First-principles data

With detailed balance with unit sticking on rev-vdW-DF2, we obtain for BCl3 on the (100) surface of rhodium (remark: this method missed its lab check on binding energies) a log10 of the desorption rate constant in s⁻¹ (200 °C) of -0.3, a log10 of the desorption rate constant in s⁻¹ (300 °C) of 2.6 and a log10 of the desorption rate constant in s⁻¹ (400 °C) of 4.5. With detailed balance with unit sticking on RPBE//rev-vdW-DF2, we obtain for cyclo[CH2CH2CH2CHCH](ads) on Ni2Al3(10-11), Al-terminated (remark: the same calculation in rev-vdW-DF2 missed its lab check on binding energies) a log10 of the desorption rate constant in s⁻¹ (200 °C) of 9.7, a log10 of the desorption rate constant in s⁻¹ (300 °C) of 11.1 and a log10 of the desorption rate constant in s⁻¹ (400 °C) of 12.0. Calculations on SiF3CH3 adsorbed on Pt(111) with detailed balance with unit sticking on r2SCAN+rVV10//rev-vdW-DF2 (remark: the same calculation in rev-vdW-DF2 missed its lab check on binding energies) yield a log10 of the desorption rate constant in s⁻¹ (200 °C) of 11.3, a log10 of the desorption rate constant in s⁻¹ (300 °C) of 11.9 and a log10 of the desorption rate constant in s⁻¹ (400 °C) of 12.3. With detailed balance with unit sticking on r2SCAN+rVV10//rev-vdW-DF2, we obtain for AlH3(N(CH3)3) adsorbed at the Al/Ru-terminated (110) face of RuAl (remark: the same calculation in rev-vdW-DF2 missed its lab check on binding energies; the slab's lower magnetic state isn't used) a log10 of the desorption rate constant in s⁻¹ (200 °C) of -26.4, a log10 of the desorption rate constant in s⁻¹ (300 °C) of -18.8 and a log10 of the desorption rate constant in s⁻¹ (400 °C) of -13.6. Calculations on CHCCCH on the (100) surface of iridium with detailed balance with unit sticking on r2SCAN+rVV10//rev-vdW-DF2 (remark: the same calculation in rev-vdW-DF2 missed its lab check on binding energies) yield a log10 of the desorption rate constant in s⁻¹ (200 °C) of -42.1, a log10 of the desorption rate constant in s⁻¹ (300 °C) of -31.5 and a log10 of the desorption rate constant in s⁻¹ (400 °C) of -24.1. With detailed balance with unit sticking on rev-vdW-DF2, we obtain for AlH2(dmap) adsorbed on Al/Cu-terminated θ-CuAl2(101) (dmap: 1-dimethylamino-2-propoxide) (remark: this method missed its lab check on binding energies; a bond is so stretched that an adsorbate may be little more than its pieces) a log10 of the desorption rate constant in s⁻¹ (200 °C) of 0.1, a log10 of the desorption rate constant in s⁻¹ (300 °C) of 3.3 and a log10 of the desorption rate constant in s⁻¹ (400 °C) of 5.4. With detailed balance with unit sticking on RPBE//rev-vdW-DF2, we obtain for atomic Br adsorbed on Al-terminated D023-ZrAl3(110) (remark: the same calculation in rev-vdW-DF2 missed its lab check on binding energies) a log10 of the desorption rate constant in s⁻¹ (200 °C) of -19.9, a log10 of the desorption rate constant in s⁻¹ (300 °C) of -14.0 and a log10 of the desorption rate constant in s⁻¹ (400 °C) of -9.9. Calculations on Al(CH3)2F on Al-terminated NiAl(100) with detailed balance with unit sticking on optB88-vdW//rev-vdW-DF2 (remark: the same calculation in rev-vdW-DF2 missed its lab check on binding energies; some starts fell apart, so it may be short-lived) yield a log10 of the desorption rate constant in s⁻¹ (200 °C) of -2.6, a log10 of the desorption rate constant in s⁻¹ (300 °C) of 0.8 and a log10 of the desorption rate constant in s⁻¹ (400 °C) of 3.1. With detailed balance with unit sticking on RPBE//rev-vdW-DF2, we obtain for Al(CH3CH(CH2)CH3)Cl2 adsorbed on Al/Cu-terminated η2-CuAl(001) (axes b < c < a) (remark: the same calculation in rev-vdW-DF2 missed its lab check on binding energies) a log10 of the desorption rate constant in s⁻¹ (200 °C) of 6.8, a log10 of the desorption rate constant in s⁻¹ (300 °C) of 8.7 and a log10 of the desorption rate constant in s⁻¹ (400 °C) of 10.0. Calculations on CHCNH2 adsorbed on Co/Si-terminated CoSi2(110) with detailed balance with unit sticking on optB88-vdW//rev-vdW-DF2 (remark: the same calculation in rev-vdW-DF2 missed its lab check on binding energies) yield a log10 of the desorption rate constant in s⁻¹ (200 °C) of -11.0, a log10 of the desorption rate constant in s⁻¹ (300 °C) of -5.9 and a log10 of the desorption rate constant in s⁻¹ (400 °C) of -2.3. Calculations on Si/Ti-terminated Ti5Si3(0001) with adsorbed CH3CH2CH3 with detailed balance with unit sticking on optB88-vdW//rev-vdW-DF2 (remark: the same calculation in rev-vdW-DF2 missed its lab check on binding energies; the program warned about an electronic state) yield a log10 of the desorption rate constant in s⁻¹ (200 °C) of 11.4, a log10 of the desorption rate constant in s⁻¹ (300 °C) of 12.2 and a log10 of the desorption rate constant in s⁻¹ (400 °C) of 12.7. With detailed balance with unit sticking on r2SCAN+rVV10//rev-vdW-DF2, we obtain for Si2Cl6 on (110)-oriented tetragonal MoSi2 with a mixed Mo/Si terminating layer (remark: the same calculation in rev-vdW-DF2 missed its lab check on binding energies) a log10 of the desorption rate constant in s⁻¹ (200 °C) of -2.7, a log10 of the desorption rate constant in s⁻¹ (300 °C) of 0.7 and a log10 of the desorption rate constant in s⁻¹ (400 °C) of 3.1. Calculations on SiCl3N(C(CH3)(NCH3))(CH3) adsorbed on Ni/Si-terminated NiSi(010) (axes b < a < c) with detailed balance with unit sticking on r2SCAN+rVV10//rev-vdW-DF2 (remark: the same calculation in rev-vdW-DF2 missed its lab check on binding energies; a lower, chelated state may have been missed) yield a log10 of the desorption rate constant in s⁻¹ (200 °C) of -0.7, a log10 of the desorption rate constant in s⁻¹ (300 °C) of 3.0 and a log10 of the desorption rate constant in s⁻¹ (400 °C) of 5.5. Calculations on Zr(CH3O)(MeCp)2(CH3) adsorbed on Si-terminated ZrSi2(021) (axes c < a < b) with detailed balance with unit sticking on rev-vdW-DF2 (remark: this method missed its lab check on binding energies) yield a log10 of the desorption rate constant in s⁻¹ (200 °C) of 5.2, a log10 of the desorption rate constant in s⁻¹ (300 °C) of 7.6 and a log10 of the desorption rate constant in s⁻¹ (400 °C) of 9.3. Calculations on CH3Br adsorbed on Si-terminated Mo5Si3(110) with detailed balance with unit sticking on optB88-vdW//rev-vdW-DF2 (remark: the same calculation in rev-vdW-DF2 missed its lab check on binding energies) yield a log10 of the desorption rate constant in s⁻¹ (200 °C) of 9.4, a log10 of the desorption rate constant in s⁻¹ (300 °C) of 10.3 and a log10 of the desorption rate constant in s⁻¹ (400 °C) of 11.0. Calculations on HBr adsorbed on Sc/Si-terminated ScSi(010) (axes c < a < b) with detailed balance with unit sticking on optB88-vdW//rev-vdW-DF2 (remark: the same calculation in rev-vdW-DF2 missed its lab check on binding energies; some starts fell apart, so it may be short-lived) yield a log10 of the desorption rate constant in s⁻¹ (200 °C) of 9.5, a log10 of the desorption rate constant in s⁻¹ (300 °C) of 10.3 and a log10 of the desorption rate constant in s⁻¹ (400 °C) of 10.9. With detailed balance with unit sticking on optB88-vdW//rev-vdW-DF2, we obtain for CH3F adsorbed on the TiSi2 (131) facet terminated by silicon and titanium (C54 structure, a axis shortest, c axis longest) (remark: the same calculation in rev-vdW-DF2 missed its lab check on binding energies) a log10 of the desorption rate constant in s⁻¹ (200 °C) of 6.7, a log10 of the desorption rate constant in s⁻¹ (300 °C) of 8.1 and a log10 of the desorption rate constant in s⁻¹ (400 °C) of 9.0.